Computed values

r²SCAN+rVV10 gives pseudomorphic Ag/Zr(0001) (θ = 3 ML) (remark: the slab's magnetism may be an artefact) a WF of 4.40 eV, a shortest interfacial bond length to substrate Zr of 2.99 Å, an absolute Hirshfeld spin moment per atom of the top layer of 0.00 Bohr magnetons and a surface d-band center vs. EF, top layer of -4.09 eV.

transition-state theory on ωB97M-V//r²SCAN+rVV10 gives the reaction AlCl3(g) → AlCl2* + Cl* (dissociative adsorption; AlCl2 goes to the N atom and Cl to the Ga atom) at two top atoms that surface each other across a trough (bare Ga and bare N) on clean GaN (10-10) (1.32 nm² surface cell) (remark: r2SCAN+rVV10 missed its lab check on barriers) a log10 of the rate constant in s⁻¹ from the adsorbed state at 700 °C of 10.9, a log10 of the rate constant in s⁻¹ from the adsorbed state at 900 °C of 11.1 and a log10 of the rate constant in s⁻¹ from the adsorbed state at 1100 °C of 11.3.

CCSD(T)//ωB97X-D3(BJ) predicts that gas-phase negative ion formation via e⁻ + GeH2I2 → GeHI2 + H⁻ (remark: not checked against measurements) has a thermodynamic threshold energy at 0 K of 2.55 eV.

RPBE at r²SCAN's lattice gives O on As's site next to Si on Al's site in zinc-blende AlAs (F-43m) (charge +1, C3v symmetry, local vibrational mode: the highest of 5, 2-fold degenerate) a harmonic vibrational frequency (64-site supercell, single k-point) of 475 cm^-1.

r²SCAN+rVV10 predicts that methoxo(methyl)bis(methylcyclopentadienyl)hafnium adsorbed on a full inhibitor layer of butylphosphonic acid (bound by BuPO3H2 + OH* → PC4H10O3* + H2O; 3.3 per nm²), less one molecule per cell, on a-HfO2 slab with 6.7 surface OH per nm² (1.19 nm² supercell) (remark: one patch of a glass that a learned potential made) has a shortest distance from the molecule's C to an inhibitor's H of 2.13 Å, a h(Hf) of the precursor above the uppermost heavy atom of the unperturbed layer of -0.2 Å and an adsorbate net charge from Bader analysis of 0.04 e.

HISS predicts that N on O's site in amorphous In-Ga-Zn oxide (In:Ga:Zn = 5:1:3) (mean over sites) (remark: a learned potential made the glass; not checked against measurements, and a related check on crystals missed; a single hole may be bound too weakly) has a trap depth Ec − Et (+/0) of 0.98 eV, a trap depth Ec − Et (0/-) of 0.83 eV, a trap level Et − Ev (+/0) of 2.04 eV and a trap level Et − Ev (0/-) of 2.18 eV.

ωB97X-D3(BJ) gives gaseous Mn(MeCp)⁺ (sextet, cation of: (methylcyclopentadienyl)manganese) a stockholder (Hirshfeld) charge on Mn of 0.78 e, a methylcyclopentadienyl ligand charge (Hirshfeld) of 0.22 e, a Hirshfeld spin population on the Mn atom of 4.64 and a Hirshfeld spin population on the MeCp ligand of 0.36.

transition-state theory on r²SCAN+rVV10 predicts that trimethoxy(propyl)silane adsorbed on bare Pt(111) surface (1.07 nm² supercell) (remark: its electronic state is in doubt) has a kB T² d ln k_des/dT for molecular desorption at 250 °C of 1.43 eV, a log10 of the frequency factor for molecular desorption in s⁻¹ at 250 °C of 19.7, a common logarithm of k_des in s⁻¹ for the molecularly adsorbed species leaving intact at 150 °C of 2.7, a common logarithm of k_des in s⁻¹ for the molecularly adsorbed species leaving intact at 250 °C of 6.0, a common logarithm of k_des in s⁻¹ for the molecularly adsorbed species leaving intact at 350 °C of 8.2 and a common logarithm of k_des in s⁻¹ for the molecularly adsorbed species leaving intact at 450 °C of 9.7.

DFT-r2SCAN gives amorphous Ti38B25N37 with one Ti atom replaced by Ru (mean value over the sites sampled) (remark: a learned potential made the glass) a QB(Ru) of 0.27 e, a Bader region volume of the Ru atom of 15.2 Å3, a Ru magmom of 0.0 Bohr magnetons and a dNN of Ru of 2.05 Å.

r²SCAN on r²SCAN+rVV10 geometries predicts that a free-standing (01-11) film of 6 cation layers cut from hexagonal (P-3m1) La2O3 (2×1 slab supercell, top and bottom each binding 3 HCl per 55 Å² cell, (hkl) in the 3.9 × 3.9 × 6.1 Å setting) (remark: not checked against measurements; sensitive to the arrangement of H) has a magnitude of the vacuum-level step across the film of 0.04 eV.

RPBE//rev-vdW-DF2 gives Si-terminated CoSi2(111) with an adlayer of CH3O (surface cell area 1.12 nm²) (remark: not checked against measurements; the surface itself rearranges; may be far too high, as forms that rebuild the surface were set aside) an integral formation energy per adsorbate at 11.7 nm⁻² coverage, vs. CH4(g), H2O(g) and H2(g) of 1.66 eV and an integral formation energy per adsorbate at 12.6 nm⁻² coverage, vs. CH4(g), H2O(g) and H2(g) of 1.96 eV.

r²SCAN+rVV10 predicts that CO adsorbed on Si(100)-(2×1), with one Cl on each dimer atom (coverage 0.85 per nm², intact) has a deformation energy of the substrate of 0.00 eV, an adsorbate contribution to the deformation energy of 0.00 eV, an interaction energy between the deformed adsorbate and the deformed surface of -0.10 eV, an Ec^nl contribution to E_ads of -0.07 eV, a zero-point energy change upon adsorption (ΔZPE) of 0.01 eV and a highest normal-mode wavenumber of the adsorbate in the harmonic approximation of 2190 cm^-1.